{"formula": "amorphous InGaZnO4 of low density (5.24 g/cm³)", "case": "In atom (bonded to 5 O at 2.04 to 2.34 Å), defect-free, quenched sample 8", "xc": "r2SCAN meta-GGA", "remark": "such values missed their lab check, which had only other elements; a learned potential made the glass", "¹¹⁵In C_Q [MHz]": -324, "quadrupole asymmetry parameter η": 0.53}
{"formula": "the aqueous cleavage of the Si-Si bond of SiH2(OH)-Si(OH)3 (a cluster model of silicon) by F⁻", "case": "3 further explicit waters, etchant at 1 mol/L, associative path", "xc": "DLPNO-CCSD(T)/CBS//B3LYP-D4 plus ωB97M-V/SMD solvation", "remark": "this method missed its lab check", "ΔG‡(25 °C, largest rise from reactants or any earlier minimum) [kJ/mol]": 78.0, "log10 of the Eyring rate constant per bond (s⁻¹) at 25 °C and 1 M etchant": -0.9}
{"formula": "amorphous phase of Si4O5N2", "case": "reaction Si-N + HF → Si-F + H-N of one molecule with one Si-N bond, cleavage of one typical 1.73 Å bond between the attacked Si (bonded to 2 O, 2 N) and N (bonded to 3 Si, at 107° and 129° to the cleaved bond)", "xc": "r²SCAN+rVV10", "remark": "a learned potential made the glass", "zero-point vibrational energy correction for the pre-reactive complex with respect to the separated molecule and glass [eV]": 0.08}
{"formula": "pristine GaN(10-10)", "case": "N atom (bonded to 2 H and C, and to Ga of the surface; donating an H bond to N) of intact adsorbed aniline, areal coverage of 1.01 per square nanometer", "xc": "PBEsol ΔSCF on r²SCAN+rVV10 geometries", "remark": "its lab check passed, but had no case like this", "N 1s BE (vs. E_vac of the adsorbate-free surface, one-point calibration to experiment) [eV]": 405.73, "N 1s chemical shift referenced to the substrate's own N 1s line [eV]": 3.65}
{"formula": "perovskite SrTiO3", "case": "(111) film clamped to the lattice of SrNbO3, space group Cc, pseudocubic axes a ≤ b ≤ c", "xc": "DFT (PBEsol)", "remark": "not checked against measurements; the cell is polar, so this may be a frozen ferroelectric's response; omits the quantum motion that keeps real SrTiO3 non-polar", "P_ionic from formal oxidation states [μC/cm²]": 28.2}
{"formula": "Hf(NH2)I2 on Hf/N-terminated HfN(100)", "xc": "optB88-vdW//rev-vdW-DF2", "remark": "the same calculation in rev-vdW-DF2 missed its lab check", "formation energy (reference phases: Hf(s), HI(g), NH3(g), H2(g)) [eV]": -6.28}
{"formula": "Si_Al at the Σ5 (210)[001] STGB in L1₂ Al3Sc", "case": "one segregated atom for every 1.12 nm² of boundary", "xc": "RPBE", "remark": "not checked against measurements", "Rice-Wang ΔW_sep per solute, most favorable free-surface site on either side of the fracture (< 0 embrittling) [eV]": -0.24}
{"formula": "orthorhombic titanium disilicide", "sg": "#63", "case": "diffusion of interstitial F, fastest direction: [001], at 1 bar HF and 1 bar H2, dilute limit, compound formation neglected", "xc": "r²SCAN+rVV10 + harmonic transition-state theory on rescaled r²SCAN geometries and vibrations", "remark": "not checked against measurements", "log₁₀ of the permeability Φ (atoms m⁻¹ s⁻¹) at 100 °C": -29.8, "log₁₀ of the permeability Φ (atoms m⁻¹ s⁻¹) at 400 °C": -8.7, "log₁₀ of the permeability Φ (atoms m⁻¹ s⁻¹) at 800 °C": 1.1}
{"formula": "ferroelectric Pca2_1 Hf0.5Zr0.5O2(001) film sandwiched between W(110) electrodes under short-circuit conditions", "case": "t = 8 cation layers, ordered alloy, bcc W strained to film, monodomain, abrupt interfaces, P = 0 for cubic fluorite, +1/2 F per outermost cation at top interface, P up (toward top)", "xc": "r²SCAN+rVV10", "remark": "not checked against measurements; includes any change in the interface's reconstruction", "energy change from the stoichiometric interface (relative to F2 at 0 K, uncorrected) [eV per F added]": -4.39}
{"formula": "clean Pt(111)", "case": "tetrakis(dimethylamido)hafnium adsorbed on a full inhibitor layer of acetylacetone (enol) (bound by Hacac → C5H7O2* + ½ H2; 2.4 per nm²), less one molecule per cell,, A = 1.67 nm², P = 10 Pa", "xc": "transition-state theory on optB88-vdW//r²SCAN+rVV10", "remark": "not checked against measurements; with estimated vibrations", "log10 of the equilibrium fractional coverage by the intact molecule at 250 °C, ignoring reactions": -3.1}
{"formula": "single adatom of Ru on Ta(110) with one quarter of its top-layer sites taken by Mo", "xc": "transition-state theory on RPBE with r²SCAN+rVV10's prefactor", "remark": "not checked against measurements; the added element's arrangement is assumed", "rate constant k_hop(25 °C) per path, easiest direction [s⁻¹]": 0.13, "rate constant k_hop(100 °C) per path, easiest direction [s⁻¹]": 55, "rate constant k_hop(250 °C) per path, easiest direction [s⁻¹]": 57000, "rate constant k_hop(400 °C) per path, easiest direction [s⁻¹]": 2.6e+06}
{"formula": "α-cristobalite SiO2(101) with 4.9 single silanols per nm²", "case": "etch step (*O)3Hf(OH) + HF(g) → (*O)3HfF + H2O(g) (HF replacing OH; Hf in place of the reacting Si atom), 1.63 nm² cell", "xc": "r²SCAN+rVV10", "remark": "the saddle covers only a later part of the step", "change in the slab's outward dipole per simulation cell on going from the unreacted surface to the saddle point [e Å]": -0.08}